LDA + Kubo-Greenwood on PBEsol geometries run on cobalt (Co) in P63/mmc, randomly placed interstitial H atoms, 3.1 per 100 host sites, ferromagnetic initial configuration, static lattice, directionally averaged (remark: not checked against measurements; the extrapolation to zero broadening is over 20% unsure; may be somewhat high, as the method gives the perfect crystal a resistivity too; functionals differ widely on it) finished: ρ0↑ (↑ = spin parallel to the starting moments) = 5.9 μΩ·cm, single-spin-channel residual resistivity ρ0 (spin antiparallel to the initial magnetisation) = 6.8 μΩ·cm
LDA + Kubo-Greenwood on PBEsol geometries run on CoAl in Pm-3m, randomly placed Co atoms on Al sites, 11.8 per 100 lattice sites, or 24% of the Al sites, begun with parallel moments, atoms at rest, averaged over directions (remark: not checked against measurements; functionals differ widely on it) finished: ρ0↑ (↑ = spin parallel to the starting moments) = 130 μΩ·cm, single-spin-channel residual resistivity ρ0 (spin antiparallel to the initial magnetisation) = 570 μΩ·cm
LDA + Kubo-Greenwood on PBEsol geometries run on vanadium trialuminide (Al3V) in I4/mmm, randomly placed V atoms on Al sites, D022 structure, 6.2 per 100 lattice sites, or 8% of the Al sites, begun with parallel moments, atoms at rest, averaged over directions (remark: not checked against measurements; unreliable and perhaps mostly an artifact, as the method gives even the perfect crystal a sizable resistivity; the host has few or slow carriers, so it may be off severalfold) finished: ρ0↑ (↑ = spin parallel to the starting moments) = 690 μΩ·cm, single-spin-channel residual resistivity ρ0 (spin antiparallel to the initial magnetisation) = 690 μΩ·cm
LDA + Kubo-Greenwood on PBEsol geometries run on Al3 Os2 in I4/mmm, antisite disorder, long-range order parameter 0.00, where 1 is ordered and 0 random, begun with parallel moments, atoms at rest, averaged over directions (remark: not checked against measurements; the lattice partly rebuilt itself on relaxing; a cell changed shape, which a film might not allow) finished: ρ0↑ (↑ = spin parallel to the starting moments) = 550 μΩ·cm, single-spin-channel residual resistivity ρ0 (spin antiparallel to the initial magnetisation) = 550 μΩ·cm